First-principles data

LiCu<sub>3</sub>HfTe<sub>4</sub> (#215)
functional: r2SCAN
formation energy per atom: -0.55 eV per atom